Simulation summary

La2PdZn2 (C2/m) by DFT-r2SCAN -> plasma energy ħω_p 2.57 eV, √⟨v_F²⟩ 2.96 ×10⁵ m/s, resistivity–mean free path product (ρλ) 24.3 ×10⁻¹⁶ Ω m², minimum plasma frequency 2.41 eV, maximum plasma frequency 2.77 eV, electrical resistivity times electron mean free path (ρ·λ) for transport along the best axis 21.5 ×10⁻¹⁶ Ω m²
monoclinic Sn2Pd2Ba (No. 12) by DFT-r2SCAN -> plasma energy ħω_p 4.25 eV, √⟨v_F²⟩ 5.80 ×10⁵ m/s, resistivity–mean free path product (ρλ) 17.7 ×10⁻¹⁶ Ω m², minimum plasma frequency 3.79 eV, maximum plasma frequency 4.61 eV, electrical resistivity times electron mean free path (ρ·λ) for transport along the best axis 14.3 ×10⁻¹⁶ Ω m²
monoclinic CuGe13Si17P (No. 6) by DFT-r2SCAN -> plasma energy ħω_p 1.32 eV, √⟨v_F²⟩ 4.00 ×10⁵ m/s, resistivity–mean free path product (ρλ) 128 ×10⁻¹⁶ Ω m², minimum plasma frequency 0.19 eV, maximum plasma frequency 2.10 eV, electrical resistivity times electron mean free path (ρ·λ) for transport along the best axis 54.7 ×10⁻¹⁶ Ω m²
Rh2CuAl8 (C2/m) by DFT-r2SCAN -> plasma energy ħω_p 4.49 eV, √⟨v_F²⟩ 6.60 ×10⁵ m/s, resistivity–mean free path product (ρλ) 17.4 ×10⁻¹⁶ Ω m², minimum plasma frequency 3.79 eV, maximum plasma frequency 5.15 eV, electrical resistivity times electron mean free path (ρ·λ) for transport along the best axis 14.0 ×10⁻¹⁶ Ω m²